DFT results

r2SCANh gives BiIn31N32 (Pm-3m, cubic) a mass per unit volume of 8.67 g cm⁻³ and a decomposition energy ΔEd (compound minus competing phases) of 204 meV per atom.

r2SCAN gives ordered In0.75Ga0.25N (Cm, monoclinic) a mass per unit volume of 6.74 g cm⁻³, a decomposition energy ΔEd (compound minus competing phases) of 47 meV per atom and a cohesive energy per atom of 3.84 eV per atom.

r2SCAN predicts that La3Ru2Sn3 (Cmcm, orthorhombic) has a mass per unit volume of 7.67 g cm⁻³, a decomposition energy ΔEd (compound minus competing phases) of 109 meV per atom, a cohesive energy per atom of 4.84 eV per atom and a density of states at the Fermi level of 0.77 per eV per atom.

r2SCAN gives V6PdGe (Pm-3, cubic) a mass per unit volume of 7.33 g cm⁻³, a decomposition energy ΔEd (compound minus competing phases) of 28 meV per atom, a cohesive energy per atom of 4.75 eV per atom and a density of states at the Fermi level of 1.15 per eV per atom.